When a neutral Co-on-Fe antisite in FeCo2Pt (P4/mmm) (32-atom cell, from the pure elements) is calculated with r²SCAN, the defect formation energy is 0.26 eV.